{"compound": "hydroxylated (001) face of monoclinic-phase ZrO2 bearing 7.5 bridging OH groups per square nanometer", "system": "surface O atom (bonded to H and 2 Zr; donating an H bond to O; 0.2 Å below the adsorbate-free surface's top heavy atom) beside the adsorbed product of the step O-HfCl3* + H2O → O-HfCl2(OH)* + HCl (earlier: HfCl4 binds at O-H and loses Cl as HCl), coverage 0.93 per nm²", "method": "PBEsol ΔSCF on r2SCAN+rVV10 geometries", "remark": "its lab check passed, but had no case like this; the product may have lower forms", "O 1s BE (vs. E_vac of the adsorbate-free surface, one-point calibration to experiment) [eV]": 536.09, "O 1s core-level shift with respect to the substrate line [eV]": 0.95}
{"compound": "fivefold site on the (01-12) surface of GaF3", "system": "reaction Ga(OH)2* + F* → Ga vacancy + GaF(OH)2(g) at a top Ga atom (originally bonded to 5 F), 2.01 nm² cell", "method": "HSE06-D3(BJ)//r2SCAN+rVV10", "remark": "not checked against measurements", "energy to desorb the etch product [eV]": 4.98}
{"compound": "amorphous Ga-Zn-O with Ga:Zn = 2:1", "system": "O atom (bonded to 1 Ga and 2 Zn at 1.82 to 1.94 Å), defect-free, quenched sample 5", "method": "LAK on r2SCAN geometries", "remark": "such values missed their lab check; a learned potential made the glass", "C_Q (e²qQ/h) of ¹⁷O [MHz]": 3.54}
{"compound": "amorphous mixed oxide of indium, gallium and zinc in the atomic proportions 2:3:1", "system": "Ga atom (with a share of the trapped electrons; neighbours O at 1.88, 1.89, 2.12 and 2.14 Å; nearest metal In at 2.71 Å; 1.95 Å from the defect) at an O vacancy (charge 0; the missing O was bonded to 2 In and 2 Ga; nearest metals In at 1.9 Å, Ga at 1.9 Å, Ga at 2.4 Å, In at 2.4 Å and In at 3.6 Å)", "method": "HSE06 ΔSCF on r2SCAN geometries", "remark": "not checked against measurements; a learned potential made the glass", "EB(Ga 2p) − ⟨EB(Ga 2p, defect-free film)⟩ [eV]": -0.29}
{"compound": "reaction SiHF* → SiH* + F* on Si-terminated ZrSi2(021) (axes c < a < b)", "method": "rev-vdW-DF2", "remark": "not checked against measurements", "reaction energy with each species adsorbed separately [eV]": -0.37}
{"compound": "Si", "system": "Te–O complex (Te(Si)–O(i)), net spin 1 μB at charge +1 and 0 μB at charge 0", "method": "DFT-HSE06", "remark": "depends on the cell's size; such values missed their lab check", "photoluminescence linewidth at 0 K for recombination of a conduction-band electron with the defect in charge state +1 [eV]": 0.04, "PL band width W(0 K) for hole capture by the 0 state [eV]": 0.05}
{"compound": "F-terminated monoclinic HfO2(001) (7.6 bridging F/nm²)", "system": "Cl atom (in ClF2; bonded to 2 F, and to O of the surface) of reacted ClF3 (split into ClF2 (on O) and F (on Hf)), coverage 0.95 per nm²", "method": "r2SCAN on r2SCAN+rVV10 geometries", "remark": "one of several forms of this termination; the surface is metastable, as it has a lower form; other products may be lower; less sure, as electrons probably drifted into a level that the hole pulls down", "Bader atomic charge q(Cl) in the core-hole final state, hole charge counted [e]": 1.21, "Bader electron gain ΔN of the adsorbate in response to core ionization (overestimates the transferred charge)": 0.47}
{"compound": "tetragonal La:HfO2 (space group P42/nmc) with 12.5% La on the cation sublattice, 3.12% compensating vacancies on the O sublattice and sequential dopant filling of adjacent cation layers perpendicular to the polar phase's c axis", "system": "stress-free, Hf28La4O62 cell", "method": "DFT-HSE06", "remark": "not checked against measurements; the tetragonal cell is distorted, and is tetragonal only on average", "shortest cell edge in the pseudocubic setting [Å]": 5.133, "middle pseudocubic lattice parameter [Å]": 5.181, "long-axis lattice parameter of the pseudocubic cell [Å]": 5.201}
{"compound": "one H atom on free-standing graphene with a 21.8° tilt boundary of pentagons and heptagons", "method": "HSE06-D3(BJ) on r2SCAN+rVV10 geometries", "remark": "barely checked against measurements", "energy released on binding the free atom at its most stable site [eV]": 1.59, "relative energy at the most stable site, ½ H2 reference [eV]": 0.67, "deepest-site energy referenced to an adatom on the defect-free sheet [eV]": -0.82}
{"compound": "titanium segregated at the W(001)∥TiN(001) coincidence interface", "system": "one solute atom per 0.80 nm², matched at 8:9 surface cells, rotated by 45°, TiN strained by -0.2% and -0.2%", "method": "DFT-r2SCAN", "remark": "this method missed its lab check; an idealized interface, with no sites tried inside the TiN", "free-surface minus interface segregation energy per solute atom (Rice-Wang, negative = embrittling), with the solute on the W fracture surface [eV]": -0.64, "change in the Griffith work of interfacial separation due to the solute (solute on the W fracture surface) [J m⁻²]": -0.13}
{"compound": "tetragonal Ta4N3", "space_group": "I4/mmm", "system": "Ru interstitial defect (Ru(i)), vacancy-ordered rock-salt structure", "method": "optB86b-vdW on r2SCAN geometries", "remark": "not checked against measurements", "heat of solution of Ru from bulk ruthenium [eV]": 5.75}
{"compound": "sapphire (Al2O3)", "system": "Ga–Mg complex (GaAl–MgAl), charge +2, spin 3/2, about C1 symmetry, nucleus: O with 4 Al at 1.87 to 2.02 Å, 4.47 Å from the atom with the most spin", "method": "r2SCAN on HSE06 geometries", "¹⁷O nuclear quadrupole coupling e²Qq/h [MHz]": -1.05, "N↑ − N↓ in the atom's Voronoi cell [electrons]": 0.146}
{"compound": "TaSi2", "space_group": "P6222", "system": "free-standing 1.75 nm thick (0001) film, 8 atomic layers, 300 K, current along [11-20]", "method": "DFT-r2SCAN", "remark": "not checked against measurements", "ballistic conductance per unit width G/W [G₀/nm]": 10.4, "ballistic conductance per unit cross-sectional area [×10¹⁵ S/m²]": 0.463, "ballistic conductance per area normalized to the bulk value": 1.24, "electrical conductivity normalized to the bulk value for the same constant relaxation time": 0.916}
{"compound": "solid Sn(PMe3)2Cl4", "system": "molecular crystal, space group P21/c, 2 formula units per primitive cell", "method": "r2SCAN+rVV10//rev-vdW-DF2", "remark": "the same calculation in rev-vdW-DF2 missed its lab check on differences between like compounds; melting and decomposition are ignored; a very soft mode may overstate the entropy and pressure", "log10 VP (Pa, 200 °C)": 0.5, "log10 VP (Pa, 250 °C)": 2.0}
{"compound": "amorphous In-Ga-O with In:Ga = 1:1", "system": "O atom (bonded to 3 In and 1 Ga; to 2 In and 1 Ga without the defect; 3.65 Å from the defect) at an O vacancy (charge +2; the missing O was bonded to 3 In and 1 Ga; nearest metals In at 2.4 Å, In at 2.4 Å, Ga at 2.5 Å, In at 2.6 Å and Ga at 3.1 Å)", "method": "LAK on r2SCAN geometries", "remark": "such values missed their lab check; a learned potential made the glass; includes a lasting rearrangement of the glass", "C_Q (e²qQ/h) of ¹⁷O [MHz]": -2.19}
{"compound": "monoclinic Ga2O3", "system": "Fe–Zn complex (FeGa–ZnGa), in its lowest form at each charge", "method": "DFT-r2SCAN", "remark": "the spin is unsure; the supercell may bias an open shell's anisotropy; not checked against measurements", "min eig(Pij), elastic dipole tensor, q = +1, EF − E_VBM = 0 (positive for expansion) [eV]": -2.8, "intermediate principal value of the elastic dipole tensor (positive = expansive) for charge state +1, Fermi level at the VBM [eV]": -1.8, "maximum eigenvalue of the elastic dipole tensor Pij for q = +1 and EF = E_VBM (positive = expansive) [eV]": 0.2}